According to transition-state theory on r²SCAN+rVV10, GaCl3 adsorbed on a full inhibitor layer of (dimethylamino)trimethylsilane (bound by SiMe3(NMe2) + H* → SiC3H9* + C2H7N; 2.5 per nm²), less one molecule per cell, on amorphous HfO2 with 6.7 OH/nm² (cell footprint 1.19 nm²) (remark: not checked against measurements; one patch of a glass that a learned potential made; with estimated vibrations) has an Arrhenius E_a for molecular desorption at 250 °C of 1.95 eV, a log10 of the pre-exponential for desorption of the adsorbed molecule without reaction, in s⁻¹, at 250 °C of 18.2, a log10 k_des (k_des in s⁻¹) for desorption of the intact molecule at 150 °C of -5.0, a log10 k_des (k_des in s⁻¹) for desorption of the intact molecule at 250 °C of -0.6 and a log10 k_des (k_des in s⁻¹) for desorption of the intact molecule at 350 °C of 2.4. At the transition-state theory on rev-vdW-DF2//r²SCAN+rVV10 level, the reaction O-H* + MoO2Cl2 → O-MoO2Cl* + HCl at a full inhibitor layer of (dimethylamino)dimethyl(3,3,3-trifluoropropyl)silane (bound by SiMe2(C2H4CF3)(NMe2) + H* → SiC5H10F3* + C2H7N; 2.1 per nm²), less one molecule per cell, on amorphous SiO2 with 4.1 OH/nm² (10 Pa gas pressure, 1.45 nm² cell) (remark: not checked against measurements; one patch of a glass that a learned potential made; the slab has a lower form; with estimated vibrations) shows an Arrhenius E_a of the reaction from the adsorbed state at 400 °C of 0.85 eV, a log k (base 10, k in s⁻¹) for the surface reaction from the adsorbed state at 400 °C of 6.9, a lg(k_rev/s⁻¹), T = 400 °C of 11.3 and a log10 of the reaction probability at 400 °C of -7.3. According to transition-state theory on optB88-vdW//r²SCAN+rVV10, H2 adsorbed on a full inhibitor layer of 2,2,6,6-tetramethyl-3,5-heptanedione (enol) (bound by Hthd → C11H19O2* + ½ H2; 1.3 per nm²) on bare tungsten(110) (cell footprint 1.48 nm²) (remark: r2SCAN+rVV10 missed its lab check on layers' densities and losses) has an Arrhenius E_a for molecular desorption at 250 °C of 0.04 eV, a log10 k_des (k_des in s⁻¹) for desorption of the intact molecule at 150 °C of 11.8, a log10 k_des (k_des in s⁻¹) for desorption of the intact molecule at 250 °C of 12.0, a log10 k_des (k_des in s⁻¹) for desorption of the intact molecule at 350 °C of 12.0 and a log10 k_des (k_des in s⁻¹) for desorption of the intact molecule at 450 °C of 12.0. According to transition-state theory on r²SCAN+rVV10, tetrakis(dimethylamido)hafnium adsorbed on a full inhibitor layer of 3-hexyne (bound by hexyne + H* → C6H11*; 2.7 per nm²) on OH-terminated a-WO3 (4.1 OH/nm²) as a model for tungsten native oxide (10 Pa gas pressure, 1.46 nm² cell) (remark: not checked against measurements; a structure isn't fully relaxed; one patch of a glass that a learned potential made; with estimated vibrations) has a log10 of the fractional coverage of physisorbed or chemisorbed intact molecules in equilibrium with the gas at 250 °C, not counting reactions of -8.9. According to RPBE//r²SCAN+rVV10, the reaction Ru(EtCp)(dmpd) → Ru(EtCp)* + dmpd* (Ru(EtCp)(dmpd) = (2,4-dimethylpentadienyl)(ethylcyclopentadienyl)ruthenium) on bare platinum(111) (cell footprint 1.07 nm²) (remark: not checked against measurements; its electronic state is in doubt) has a reaction energy from the separated reactants to the adsorbed products of 0.34 eV. At the transition-state theory on r²SCAN+rVV10 level, bis(acetylacetonato)dioxomolybdenum adsorbed on TiN(111) with a full monolayer of O at the next-layer N lattice sites and 1/3 ML H bonded to O (cell footprint 1.62 nm²) (remark: not checked against measurements; includes a rearrangement of the surface) shows an Arrhenius E_a for molecular desorption at 250 °C of 1.70 eV, a log10 of the pre-exponential for desorption of the adsorbed molecule without reaction, in s⁻¹, at 250 °C of 20.6, a log10 k_des (k_des in s⁻¹) for desorption of the intact molecule at 150 °C of 0.3, a log10 k_des (k_des in s⁻¹) for desorption of the intact molecule at 250 °C of 4.2, a log10 k_des (k_des in s⁻¹) for desorption of the intact molecule at 350 °C of 6.8 and a log10 k_des (k_des in s⁻¹) for desorption of the intact molecule at 450 °C of 8.7. According to r²SCAN+rVV10, the reaction N-H* + Ir(MeCp)(chd) → N-Ir(MeCp)(chd·H)* (Ir(MeCp)(chd) = (1,3-cyclohexadiene)(methylcyclopentadienyl)iridium) on amorphous Si3N4 surface with 4.3 NH2 nm⁻² and 4.3 NH nm⁻² (cell footprint 1.16 nm²) (remark: this method missed its lab check on barriers; its edge-sharing tetrahedra may be unusually reactive; one patch of a glass that a learned potential made; the saddle may be that of another motion; the slab has a lower form) has an activation barrier relative to the adsorbed state of 2.13 eV and a ΔE_TS (vs. separated reactants) of 1.19 eV. At the rev-vdW-DF2//r²SCAN+rVV10 level, the reaction RuCp2 → Ru(C5H5)* + C5H5* (RuCp2 = bis(cyclopentadienyl)ruthenium) on amorphous MoO3 slab with a surface OH density of 4.1 per nm², modeling the native oxide on molybdenum (cell footprint 1.46 nm²) (remark: r2SCAN+rVV10 missed its lab check on barriers; a higher saddle may lie on the way; a lower path may exist; a structure isn't fully relaxed; an electron probably moves on adsorption; one patch of a glass that a learned potential made; the adsorbed molecule is an ion; the path was followed in a higher electronic state; the saddle covers only part of the step) shows an activation barrier relative to the adsorbed state of 2.79 eV. At the r²SCAN+rVV10 level, the reaction C2H2N3* + H2O → triazole + OH* at a full inhibitor layer of 1,2,4-triazole (bound by triazole → C2H2N3* + ½ H2; 5.4 per nm²) on bare copper(111) (cell footprint 1.48 nm²) (remark: this method missed its lab check on layers' densities and losses; from a constrained structure, not a true saddle) shows a ΔE_TS (vs. separated reactants) of -0.04 eV. According to transition-state theory on optB88-vdW//r²SCAN+rVV10, bis(cyclopentadienyl)ruthenium adsorbed on a full inhibitor layer of ethanol (bound by EtOH → C2H5O* + ½ H2; 5.7 per nm²) on bare ruthenium(0001) (10 Pa gas pressure, 1.57 nm² cell) (remark: not checked against measurements; with estimated vibrations) has a log10 of the fractional coverage of physisorbed or chemisorbed intact molecules in equilibrium with the gas at 250 °C, not counting reactions of -6.9. According to transition-state theory on r²SCAN+rVV10 (no better than guessing on published processes), the initial uptake of bis(ethylcyclopentadienyl)ruthenium with no inhibitor on Ge(100)-(2×1), with one H on each dimer atom versus methylated amorphous SiO2 (a model of SiOCH), with 2.8 Si-CH3 and 1.4 OH per nm² (under 10 Pa of precursor) (remark: this method missed its lab check on sticking probabilities; first steps on ideal surfaces, not a film's selectivity; one patch of a glass that a learned potential made; the slab may have a lower form; this approach missed its lab check on selectivity; uptake on SiOCH may be too high) has a log10 of the ratio of the uptake rate on H-terminated Ge to that on SiOCH at 250 °C of 1.7 and a log10 of the ratio of the uptake rate on H-terminated Ge to that on SiOCH at 350 °C of 1.5. According to RPBE//r²SCAN+rVV10, the reaction Ru(chd)(CO)3 → Ru(chd)(CO)2* + CO* (Ru(chd)(CO)3 = tricarbonyl(1,3-cyclohexadiene)ruthenium) on bare TaN(100) (cubic, distorted) (cell footprint 1.54 nm²) (remark: not checked against measurements; a structure isn't fully relaxed; its electronic state is in doubt; the ideal slab's distortion is peculiar to this cell) has an energy of the adsorbed products relative to the separated reactants, with surface annealing of -0.37 eV. According to transition-state theory on rev-vdW-DF2//r²SCAN+rVV10, the reaction Mo(NtBu)2(NMe2)* + H2 → MoH(NtBu)2* + HNMe2 on hydroxylated monoclinic ZrO2(-111), with 4.5 bridging OH per nm², carrying the product of O-H* + Mo(NtBu)2(NMe2)2 → O-Mo(NtBu)2(NMe2)* + HNMe2 (10 Pa gas pressure, 1.33 nm² cell) (remark: not checked against measurements) has a log10 of the net rate per site in s⁻¹ at 150 °C, for this reaction in the absence of competing ones of -16.9, a log10 of the net rate per site in s⁻¹ at 250 °C, for this reaction in the absence of competing ones of -13.2, a log10 of the net rate per site in s⁻¹ at 350 °C, for this reaction in the absence of competing ones of -10.6 and a log10 of the net rate per site in s⁻¹ at 450 °C, for this reaction in the absence of competing ones of -8.8. At the transition-state theory on optB88-vdW//r²SCAN+rVV10 level, Mo(CO)6 adsorbed on bare (100) face of TiC (cell footprint 1.21 nm²) (remark: not checked against measurements) shows an Arrhenius E_a for molecular desorption at 250 °C of 1.11 eV, a log10 k_des (k_des in s⁻¹) for desorption of the intact molecule at 150 °C of 6.8, a log10 k_des (k_des in s⁻¹) for desorption of the intact molecule at 250 °C of 9.4, a log10 k_des (k_des in s⁻¹) for desorption of the intact molecule at 350 °C of 11.1 and a log10 k_des (k_des in s⁻¹) for desorption of the intact molecule at 450 °C of 12.3. According to r²SCAN+rVV10, the reaction MoCl5 → MoCl4* + Cl* at a full inhibitor layer of benzoic acid (bound by PhCOOH → C7H5O2* + ½ H2; 2.0 per nm²) on bare Mo(110) (1.54 nm² cell) (remark: not checked against measurements) has a reaction energy from the separated reactants to the adsorbed products of -1.92 eV. At the transition-state theory on HSE06-D3(BJ)//r²SCAN+rVV10 level, TiCl4 adsorbed on a full inhibitor layer of acetylacetone (enol) (bound by Hacac + OH* → C5H7O2* + H2O; 2.0 per nm²) on amorphous TiO2 with 4.1 OH/nm² (10 Pa gas pressure, 1.46 nm² cell) (remark: not checked against measurements; one patch of a glass that a learned potential made; with estimated vibrations) shows a log10 of the fractional coverage of physisorbed or chemisorbed intact molecules in equilibrium with the gas at 250 °C, not counting reactions of -0.1. At the optB88-vdW//r²SCAN+rVV10 level, H2 adsorbed on AlN(0001), with NH2 on three in four of the top Al atoms and NH3 on the rest, carrying the product of N-H* + Ru(acac)2(CO)2 → N-Ru(acac)(CO)2* + Hacac (cell footprint 1.00 nm²) (remark: not checked against measurements; the polar slab has an unscreened field; the precursor's own reaction is doubtful) shows a molecular ΔE_ads (negative for binding) of -0.11 eV. At the rev-vdW-DF2//r²SCAN+rVV10 level, the reaction CoCp2 → C10H9Co* + H* (by C-H scission; CoCp2 = bis(cyclopentadienyl)cobalt) at a full inhibitor layer of butanethiol (bound by BuSH → C4H9S* + ½ H2; 6.1 per nm²), less one molecule per cell, on bare cobalt(0001) (cell footprint 1.47 nm²) (remark: not checked against measurements) shows a reaction energy from the separated reactants to the adsorbed products of 0.45 eV. According to transition-state theory on r²SCAN+rVV10, HfCl4 adsorbed on a full inhibitor layer of aniline (bound by aniline → C6H6N* + ½ H2; 3.0 per nm²), less one molecule per cell, on bare rhodium(111) (cell footprint 0.99 nm²) (remark: not checked against measurements; r2SCAN+rVV10's magnetism here may be an artefact; the inhibitors move aside, over an unknown barrier; with estimated vibrations) has an Arrhenius E_a for molecular desorption at 250 °C of 1.89 eV, a log10 of the pre-exponential for desorption of the adsorbed molecule without reaction, in s⁻¹, at 250 °C of 17.5, a log10 k_des (k_des in s⁻¹) for desorption of the intact molecule at 150 °C of -5.1, a log10 k_des (k_des in s⁻¹) for desorption of the intact molecule at 250 °C of -0.8 and a log10 k_des (k_des in s⁻¹) for desorption of the intact molecule at 350 °C of 2.2. According to optB88-vdW//r²SCAN+rVV10, an inhibitor layer of butylphosphonic acid (bound by BuPO3H2 + OH* → PC4H10O3* + H2O) on amorphous-like RuO2 layer on Ru(0001) with 3.8 surface OH per nm² (modelling Ru's native oxide) (cell footprint 1.57 nm²) (remark: r2SCAN+rVV10 missed its lab check on layers' densities and losses; its electronic state is in doubt; one patch of a glass that a learned potential made; sensitive to the site) has a saturation uptake per unit area, until sites run out or further molecules gain over 1.5 eV less than the first of 3.8 molecules per nm². At the transition-state theory on optB88-vdW//r²SCAN+rVV10 level, bis(ethylcyclopentadienyl)ruthenium adsorbed on a full inhibitor layer of (dimethylamino)trimethylsilane (bound by SiMe3(NMe2) + H* → SiC3H9* + C2H7N; 2.8 per nm²) on hydroxylated wurtzite ZnO(0001), with 5.6 bridging OH per nm² (1.44 nm² cell, gas at 10 Pa) (remark: not checked against measurements; the polar slab has an unscreened field; with estimated vibrations) shows a log10 of the fractional coverage of physisorbed or chemisorbed intact molecules in equilibrium with the gas at 250 °C, not counting reactions of -8.8. According to optB88-vdW//r²SCAN+rVV10, bis(cyclopentadienyl)ruthenium adsorbed on Si(100)-(2×1), with one Cl on each dimer atom (1.18 nm² cell) (remark: not checked against measurements) has a molecular ΔE_ads (negative for binding) of -0.68 eV. According to transition-state theory on HSE06-D3(BJ)//r²SCAN+rVV10, the reaction Hf(NMe2)4 → Hf(NMe2)3* + NMe2* (Hf(NMe2)4 = tetrakis(dimethylamido)hafnium) on hydroxylated hexagonal La2O3(0001), with 10.0 OH per nm² (1.20 nm² cell, gas at 10 Pa) (remark: r2SCAN+rVV10 missed its lab check on sticking probabilities; a lower path may exist; includes a rearrangement of the surface; the product can fall back, so it assumes a further step that takes 1 s; the slab has a lower form; the surface has many forms, and lower ones may exist; with estimated vibrations) has a log10 of the net rate per site in s⁻¹ at 150 °C, for this reaction in the absence of competing ones of -4.0, a log10 of the net rate per site in s⁻¹ at 250 °C, for this reaction in the absence of competing ones of -3.6, a log10 of the net rate per site in s⁻¹ at 350 °C, for this reaction in the absence of competing ones of -6.1 and a log10 of the net rate per site in s⁻¹ at 450 °C, for this reaction in the absence of competing ones of -8.2. At the transition-state theory on rev-vdW-DF2//r²SCAN+rVV10 level, the reaction MoCl5 → MoCl4* + Cl* on amorphous Al2O3 bearing 7.2 fluorine atoms per square nanometer (10 Pa gas pressure, 1.11 nm² cell) (remark: this method missed its lab check on sticking probabilities; includes a rearrangement of the surface; one patch of a glass that a learned potential made; the adsorbed molecule has a nearly broken bond; the saddle may be that of another motion; the slab has a lower form; with estimated vibrations) shows a log k (base 10, k in s⁻¹) for the surface reaction from the adsorbed state at 250 °C of -0.9.